formula  symmetry  case  theory  remark  result
Nb-substituted CoAl(110) (one Al replaced in the terminating Al/Co plane)  -  -  rev-vdW-DF2  -  Nb height above the topmost atoms of the clean surface 0.03 Å; displacement Δr of Nb from its nominal lattice site 0.03 Å; minimum Nb–Co interatomic distance 2.46 Å; minimum Nb–Al interatomic distance 2.88 Å; net Bader charge of Nb 0.84 e; Δr<sub>max</sub> (host atoms) 0.09 Å
substitutional As on the Ga site in freestanding GaSe monolayer  -  -  rev-vdW-DF2  not checked against measurements  E<sub>f</sub>^0 referenced to solid arsenic and solid gallium 2.20 eV
gas-phase ligand-exchange reaction GeH<sub>3</sub>CH<sub>2</sub>CH<sub>3</sub> + Zn(C<sub>2</sub>H<sub>5</sub>)<sub>2</sub> → GeH<sub>2</sub>(CH<sub>2</sub>CH<sub>3</sub>)<sub>2</sub> + ZnH(C<sub>2</sub>H<sub>5</sub>)  -  -  PW6B95-D3(BJ)//ωB97X-D3(BJ)  not checked against measurements  enthalpic barrier at 298 K from infinitely separated reactants along the singlet reaction path 130.8 kJ mol⁻¹
Cl + RhH(PF<sub>3</sub>)<sub>4</sub> → HCl + Rh(PF<sub>3</sub>)<sub>4</sub> (abstraction, gas phase)  -  -  transition-state theory with Eckart tunneling on PW6B95-D3(BJ)//ωB97X-D3(BJ)  not checked against measurements; in ωB97M-V at 300 °C it's limited by collisions, so only an upper bound; overstated, as the saddle lies below the reactants  log₁₀ of the second-order rate constant (cm³ molecule⁻¹ s⁻¹) in the infinite-pressure limit at 100 °C -9.4; log₁₀ of the second-order rate constant (cm³ molecule⁻¹ s⁻¹) in the infinite-pressure limit at 200 °C -9.4; log₁₀ of the second-order rate constant (cm³ molecule⁻¹ s⁻¹) in the infinite-pressure limit at 300 °C -9.3; log₁₀ of the second-order rate constant (cm³ molecule⁻¹ s⁻¹) in the infinite-pressure limit at 400 °C -9.3
amorphous indium zinc oxide with an atomic In:Zn ratio of 2:1  -  O atom (bonded to 4 In; 3.00 Å from the defect) at an O vacancy (charge 0; the missing O was bonded to 3 In and 1 Zn; nearest metals In at 1.2 Å, In at 2.2 Å, In at 2.4 Å, Zn at 2.6 Å and In at 3.6 Å)  DFT-r2SCAN  such values missed their lab check; a learned potential made the glass; it may ionize in a larger cell  C_Q(¹⁷O) -2.05 MHz; EFG asymmetry parameter η 0.40
gaseous SnMe4  -  name: tetramethyltin  binary-encounter-Bethe (BEB) theory on G0W0 levels//ωB97X-D3(BJ)  not checked against measurements  electron ionization (EI) cross-section peak energy 66 eV
(Be, Hf) co-doped layered hexagonal AlN with 25% Be and 25% Hf on the cation sites, layers held flat  -  stress-free, one quasi-random Al24Be12Hf12N48 cell  r2SCAN+rVV10  -  effective coordination number (ECN) of Al 4.2; mean bond distance of Al to its bonded neighbours 1.939 Å; effective coordination number (ECN) of Be 2.8; mean bond distance of Be to its bonded neighbours 1.753 Å; effective coordination number (ECN) of Hf 4.6; mean bond distance of Hf to its bonded neighbours 2.079 Å
monoclinic ZrO<sub>2</sub>  P2<sub>1</sub>/c  strontium–silicon defect pair (SrZr–SiZr), charge -1, spin 1/2, about C1 symmetry, nucleus: Zr with 7 O at 2.03 to 2.24 Å, 2.21 Å from the atom with the most spin  PBEsol on HSE06 geometries  this charge is never the stable one  quadrupole interaction constant eQV_zz/h for zirconium-91 29.4 MHz; spin density integrated over the atom's Voronoi cell -0.006 electrons